First-principles data

compound & symmetry & system & functional & remark & result \\
\hline
OsAl & #221 & V_Al–N complex, 2 Al and 3 Os around N, with one Os hop giving V_Os + Os_Al & DFT (r2SCAN) & not checked against measurements; the lone vacancy reconstructs, with one Os atom moved from its own site to a site of Al & binding energy of interstitial N to the vacancy (positive if they attract, without zero-point energy) 0.80 eV; binding energy of interstitial N to the vacancy (positive if they attract, with zero-point energy) 0.79 eV \\
RhAl & #221 & V_Al–N complex, 4 Al and 1 Rh around N, with one Rh hop giving V_Rh + Rh_Al & r2SCAN+rVV10 on rescaled r2SCAN geometries & not checked against measurements & binding energy of interstitial N to the vacancy (positive if they attract, without zero-point energy) 0.21 eV; binding energy of interstitial N to the vacancy (positive if they attract, with zero-point energy from r2SCAN) 0.21 eV \\
Co & P63/mmc & N trapped at a vacancy, ferromagnetic, N next to 5 Co & RPBE & not checked against measurements & binding energy of interstitial N to the vacancy (positive if they attract, without zero-point energy) 0.48 eV; binding energy of interstitial N to the vacancy (positive if they attract, with zero-point energy) 0.48 eV \\
NiSi & #62 & V_Si–N complex, 2 Si and 2 Ni around N, with one Ni hop giving V_Ni + Ni_Si & RPBE on rescaled r2SCAN geometries & not checked against measurements & binding energy of interstitial N to the vacancy (positive if they attract, without zero-point energy) 0.66 eV; binding energy of interstitial N to the vacancy (positive if they attract, with zero-point energy from r2SCAN) 0.66 eV \\
CuAl2 & I4/mcm & N trapped at a vacancy of Cu, N next to 4 Al & RPBE on rescaled r2SCAN geometries & not checked against measurements & binding energy of interstitial N to the vacancy (positive if they attract, without zero-point energy) 0.20 eV; binding energy of interstitial N to the vacancy (positive if they attract, with zero-point energy from r2SCAN) 0.20 eV \\